Calculated properties

formula, case, method, remark, result
a-Al2O3 with a surface OH coverage of 7.2 per nm², "reaction O-H* + B2H6 → O-B2H5* + H2, surface cell area 1.11 nm²", rev-vdW-DF2//r2SCAN+rVV10, not checked against measurements; one patch of a glass that a learned potential made; the slab has a lower form, "reaction energy between isolated reactants and isolated products, surface annealed -0.77 eV"
"boron-doped phosphorene, boron on the phosphorus site, free-standing monolayer", -, HSE06 hybrid DFT, not checked against measurements, formation energy when neutral (from α-B and black P) 0.77 eV; formation energy when neutral (with P from the monolayer itself and the rest from the elements) 0.78 eV
bare TiN(100), "reaction MeSH → SMe* + H* (by S-H scission, with the H going to the surface's N; MeSH = methanethiol), 1.16 nm² cell", r2SCAN+rVV10, -, transition-state Bader charge of the reacting Ti atom 1.86 e; transition-state Bader charge of the reacting N atom -1.74 e; transition-state Bader charge of the reacting S atom -0.39 e; transition-state Bader charge of the reacting H atom 0.27 e
"hydroxylated α-cristobalite SiO2(101) (single silanols, 4.9 OH/nm²)", "Al atom (bonded to 3 F, and to O of the surface) of intact adsorbed AlF3, surface coverage 0.61 nm⁻²", PBEsol ΔSCF on r2SCAN+rVV10 geometries, "its lab check passed, but had no case like this; its calibration, in a metal, may not carry over", binding energy E_b of the aluminum 2p3/2 level with respect to the vacuum level of the surface without adsorbates (calibrated to one measured line) 80.96 eV
amorphous In-Ga-Zn oxide (In:Ga:Zn = 1:1:2), "Zn atom (bonded to 4 O; 3.22 Å from the defect) at an O vacancy holding one H (charge +1; as H on metal; the missing O was bonded to 2 In and 2 Zn; nearest metals In at 1.9 Å, Zn at 2.5 Å, In at 2.6 Å, Zn at 3.0 Å and Zn at 3.4 Å)", HSE06 on r2SCAN geometries, such values missed their lab check; a learned potential made the glass, ⁶⁷Zn C_Q 28.1 MHz
scission of SiCH3* into CH3* and Si* on an Si-terminated CoSi2(111) surface, -, harmonic transition-state theory on RPBE//rev-vdW-DF2, -, "base-10 logarithm of the forward reaction rate constant in s⁻¹ at 200 °C -5.9; base-10 logarithm of the forward reaction rate constant in s⁻¹ at 300 °C -2.7; base-10 logarithm of the forward reaction rate constant in s⁻¹ at 400 °C -0.4; common logarithm of the rate constant of the back reaction in s⁻¹ per site, at 300 °C and unit coverages 2.1"
the first transition state in the aqueous cleavage of the Si-Ge bond of SiH(GeH3)2-GeH3 (a cluster model of SiGe) by OH⁻, "3 further explicit waters, etchant at 1 mol/L, associative path; at this point: Si-O forms", B3LYP-D4/C-PCM, -, Si–Ge(leaving group) distance 2.389 Å; modulus of the imaginary frequency ω_i 119 cm-1; interatomic distance r(Si-O) for the developing bond 2.263 Å; entering group–reaction centre–leaving group angle 84 degrees
gas-phase dissociative ionization e⁻ + GaMe(Me-amd) → Ga(Me-amd)⁺ + CH3 + 2 e⁻, "Me-amd: N,N'-dimethylacetamidinato", ωB97M-V//ωB97X-D3(BJ), not checked against measurements, thermodynamic energy threshold E_thr at 0 K 8.57 eV